GGA-PBEsol predicts that GaNaRb$_{4}$P$_{2}$ in Ibam has an E$_{form}$ of -0.30 eV/atom.
r2SCAN+rVV10 predicts that AuBi2 in P-3m1 has a signed spin polarisation of the current (majority +, minority −) of 0.00 %, a root mean square Fermi velocity of 11.45 10⁵ m/s, a smallest principal value of the plasma frequency tensor of 6.66 eV, a ρλ figure of merit of 10.6 10⁻¹⁶ Ω m², a resistivity times electron mean free path along the axis where the product is smallest of 9.8 10⁻¹⁶ Ω m² and a ρλ along the worst axis of 12.7 10⁻¹⁶ Ω m².
r²SCAN gives the (001) face of MgGeN$_{2}$ (magnesium germanium nitride) in I$\bar{4}$2d (remark: may be polar) a surface energy of 2.61 J/m².
r2SCAN+rVV10 gives Nb$_{2}$OTe$_{4}$Cl$_{10}$ in P$\bar{1}$ a bulk modulus K of 19 GPa.
a learned potential, at 300 K with vibrations, on a structure that the potential relaxed and DFT didn't predicts that Cd$_{6}$Ni$_{7}$ in R$\bar{3}$m has a finite-temperature volume V at room temperature (MLIP, vibrations included) of 14.76 Å³ per atom.
r²SCAN predicts that Pd$_{5}$Li$_{6}$As in P2/m has a crystal density of 6.54 g cm⁻³, an energy relative to competing phases of 33 meV atom⁻¹, an E$_{coh}$ of 3.23 eV/atom and a DOS(E$_{F}$) of 0.15 per eV per atom.
r²SCAN gives CaB2O4 in P21/c a maximum zone-center phonon frequency without the nonanalytic correction of 1157 cm⁻¹, an intensity of the strongest IR band in the 770–1250 cm⁻¹ region relative to the total IR intensity at all frequencies of 12 %, a maximum IR mode intensity (770–1250 cm⁻¹) of 833 km/mol per formula unit, a volume-normalized sum of IR mode intensities from 770 to 1250 cm⁻¹ of 76.34 km/mol per Å³ and a position of the strongest infrared absorption line in the range 770 to 1250 cm⁻¹ of 897 cm⁻¹.
Boltzmann equation in r2SCAN gives WTa$_{2}$LuDyCaN$_{6}$ in C222$_{1}$ (temperature: 300) a κ$_{l}$,avg at room temperature (r²SCAN) of 25.8 W/m·K, a minimum over directions of the lattice thermal conductivity κ$_{l}$ at room temperature from r2SCAN Boltzmann transport of 20.92 W/m·K, a ratio of largest to smallest principal lattice thermal conductivity at room temperature from the phonon Boltzmann equation at the r²SCAN level of 1.37, an average relative linewidth ⟨Γ/ω⟩ at room temperature from the r2SCAN phonon Boltzmann equation of 0.38 % and a proportion of κ$_{L}$ due to wave-like phonon tunnelling at room temperature (Boltzmann equation, r2SCAN) of 0.74 %.
r2SCAN+rVV10 predicts that the ordered Hg$_{0.4}$Cd$_{0.4}$Zn$_{0.2}$Te(118) surface in I$\bar{4}$m2 has a surface energy of 0.37 J/m².
r2SCAN+rVV10 gives LiAlSe2 in P-4m2 an E$_{form}$ of -1.23 eV/atom.
r²SCAN gives the Al$_{19}$Ga$_{5}$Fe$_{7}$(10$\bar{1}$) surface in Pm (treated as non-magnetic) (remark: may be polar) a surface energy of 1.64 J/m².
r²SCAN gives Ti$_{2}$HgCaO$_{6}$ in I$\bar{4}$2m an electronic contribution to the dielectric constant from r2SCAN of 6.75.
PBEsol+DMFT at 600 K with no U on the anions gives FeO (iron monoxide) in I$\bar{4}$m2 (double counting: following, bands: pbesol, kelvin: 600, wavelength: 633) (remark: as a metal, which may be false) a paramagnetic-phase gap from DMFT optics of 0.0 eV, a DMFT reflectance at 633 nm of 12 %, a DMFT absorption coefficient at 633 nm of 3.0 per μm, a conductivity spectral weight from 0 to 0.5 eV in DMFT, normalised to its band-theory value of 5 %, a DMFT solar absorptance of a flat metal surface of 89 % and a daylight transmittance of a 10 nm film of the metal from dynamical mean-field theory of 88 %.
r²SCAN gives CaTaN2 in Fd-3m a total magnetic moment per atom of 0.00 μ_B/atom.
phonons alone in r2SCAN, at 300 K predicts that Sc$_{3}$AsSe$_{2}$ in C2/c (spin-orbit: if heavy) has a resistivity due to electron-phonon scattering at room temperature of 26.69 μΩ-cm and an electron λ$_{mfp}$ (300 K, r2SCAN, any SOC correction applied) of 6.0 nm.
r²SCAN predicts that LiLuF4 in Pnma has a V/N of 10.8 Å³ per atom.
Boltzmann equation in PET-MAD, on a structure that the potential relaxed and DFT didn't predicts that ordered Mg$_{0.75}$Zn$_{0.25}$O in I4/mmm (temperature: 300) has an off-diagonal fraction κ$_{OD}$/κ$_{L}$ at room temperature (phonon Boltzmann transport, MLFF) of 3.58 %, a fraction of the scattering of heat-carrying phonons arising from four-phonon (4ph) processes at room temperature in a Boltzmann transport calculation with a machine learning interatomic potential (MLIP) of 6.7 %, a MLIP-BTE mean free path Λ$_{50}$ at 50% thermal conductivity accumulation at room temperature of 111.8 nm, a κ$_{lat}$ (a axis, 300 K, MLIP-BTE) of 20.09 W/m·K, a b-axis lattice thermal conductivity at room temperature (machine-learned interatomic potential, phonon BTE) of 20.09 W/m·K and a c-axis phonon thermal conductivity κ$_{ph}$ at room temperature (Boltzmann transport equation, MLFF) of 17.88 W/m·K.
r2SCAN+D4 predicts that Ge$_{2}$As$_{2}$Se$_{5}$ in P$\bar{3}$m1 has a G of 25 GPa and a tensile modulus of 63 GPa.
r²SCAN gives ordered Sr$_{2.5}$Ca$_{0.5}$PbO$_{4}$ in I$\bar{4}$2m a V/N of 17.0 Å³ per atom.
HSE predicts that PtGeO$_{4}$ in I4$_{1}$md has a calculated min. direct gap of 2.81 eV.
r²SCAN gives chalcopyrite SnMgSb$_{2}$ a V/N of 34.8 Å³ per atom.
r²SCAN gives Rh$_{5}$Ga$_{3}$O$_{12}$ in R3 a bulk modulus K of 241 GPa.
GGA-PBEsol gives WTiAs$_{2}$ in P$\bar{6}$m2 a G of 105 GPa and a tensile modulus of 262 GPa.
r²SCAN gives ZnRh$_{8}$GeSi$_{2}$ in Pm (spin-orbit: if heavy) an electrical resistivity of a square nanowire 8 nm wide at room temperature (r2SCAN, with any SOC correction) of 67.6 μΩ-cm.